We ran HSE06-D3(BJ)//r2SCAN+rVV10 on the etch step (*Si)2(*SiI)SiI + HF(g) → (*Si)2(*SiI)SiF + HI(g) (HF replacing I) on Si(100)-(2×1), with one I on each dimer atom (1.18 nm² cell) (remark: includes the strain of a crowded layer; its k-points omit Γ, so the gap may be too wide) and found that its calculated thin-slab bandgap (before the etch step, surface states included) is 1.84 eV, its position of the slab's highest filled level prior to reaction, with the vacuum level set to zero is -5.86 eV, its pre-reaction lowest unoccupied energy level of the slab with respect to vacuum is -4.01 eV, its calculated gap between the highest occupied and lowest unoccupied levels of the thin slab at the TS, including surface states is 1.82 eV, its calculated E_g (thin slab with surface states, after the step, any gaseous product desorbed) is 1.78 eV and its vacuum-aligned highest occupied level of the product slab, free of gaseous products is -5.86 eV.